DFT results

| Crystal | Symmetry | Case | Theory | Remark | Result |
|---|---|---|---|---|---|
| non-crystalline SiO2 carrying 4.1 OH per nm² of surface | - | Hf atom (in HfI2; bonded to 2 I, and to 2 O of the surface) of the adsorbed product of the step O-H* + O-HfI3* → (O)2HfI2* + HI (earlier: HfI4 binds at O-H and loses I as HI), adsorbed at an areal density of 0.69/nm² | r2SCAN+rVV10 | one small patch, and a learned potential made the glass; the surface is metastable, as it has a lower form; the product may have lower forms | smallest bond length d(Hf–I) 2.69 Å; longest Hf–I bond 2.71 Å; length of the shortest bond from hafnium to surface oxygen 1.89 Å; max. Hf-O bond length (adsorbate-substrate) 1.92 Å; vertical distance above the highest heavy atom of the adsorbate-free surface 0.4 Å |
| amorphous InGaZnO4 | - | Ga atom (bonded to 5 O; 3.43 Å from the defect) at an O vacancy (charge 0; the missing O was bonded to 1 In, 1 Ga and 1 Zn; nearest metals In at 1.6 Å, Ga at 1.6 Å, Zn at 2.7 Å, Zn at 3.1 Å and Ga at 3.4 Å) | LAK on r2SCAN geometries | such values missed their lab check; a learned potential made the glass; the sign means little, as η is near 1 | gallium-71 quadrupolar coupling C_Q 10.6 MHz |
| Si (silicon) | - | Co_Si defect, total magnetic moment 1 μB for q = 0 and 2 μB for q = -1 | DFT-HSE06 | may be a broken-symmetry spin state; such energies were too low in their lab check | vertical emission energy for radiative electron capture at charge state 0 0.47 eV; E_abs for electron photoemission to the conduction band from q = -1 (vertical) 0.71 eV; vertical emission energy for recombination of a valence band hole with the defect in charge state -1 0.43 eV; E_abs for hole photoemission to the valence band from q = 0 (vertical) 0.67 eV |
| Ru (ruthenium) | P63/mmc, No. 194 | (0001) I3 (T2) stacking fault | PBEsol on r2SCAN geometries | not checked against measurements | fault energy per unit area 807 mJ/m² |